DFT results

transition-state theory on ωB97M-V//r²SCAN+rVV10 gives the reaction [C2H3O2]* + Ru(cymene)(chd) → [C2H3O2]Ru(cymene)* + chd (Ru(cymene)(chd) = (1,3-cyclohexadiene)(p-cymene)ruthenium) at a full inhibitor layer of acetic acid (bound by AcOH + NH2* → C2H3O2* + NH3; 4.3 per nm²), less one molecule per cell, on amorphous Si3N4 surface with 4.3 NH2 nm⁻² and 4.3 NH nm⁻² (cell footprint 1.16 nm², gas pressure set to 10 Pa) (remark: not checked against measurements; from a constrained structure, not a true saddle; its edge-sharing tetrahedra may be unusually reactive; one patch of a glass that a learned potential made; the slab has a lower form; the true top may be higher; with estimated vibrations) a log10 of the rate constant of the reaction from the adsorbed state in s⁻¹ (250 °C) of -19.0.

r²SCAN-D4//ωB97X-D3(BJ) predicts that the gas-phase dissociative electron attachment e⁻ + ZrCl(OEt) → ZrCl⁻ + OEt (remark: not checked against measurements; a ground state's spin is unsure; a structure keeps a stray imaginary mode) has a thermochemical threshold energy at 0 K of 4.08 eV.

PBEsol ΔSCF on r²SCAN+rVV10 geometries predicts that a C atom (in C4H12N, which has no bond to the surface; bonded to 3 H and C) of reacted BuNH2 (turned into C4H12N (with H from the slab, with no bond to the surface)) on (111) surface of TiN with a full oxygen overlayer where the next nitrogen layer would lie and hydrogen on every third oxygen atom (surface coverage 1.08 nm⁻²) (remark: its lab check passed, but had no case like this; an idealized termination; other products may be lower; the hole is probably overscreened in this small cell; a charge-transfer final state, so the main line may lie higher) has a core-level C 1s binding energy (from the Fermi level, calibrated to one measured line) of 286.16 eV.

rev-vdW-DF2 with HSE06 band edges predicts that Al replacing Ti in anatase titania (atoms exchanged with reservoirs of the pure elements) (remark: not checked against measurements) has a formation energy with Fermi level in mid gap of 1.88 eV and a most stable charge with Fermi level in mid gap of -1 e.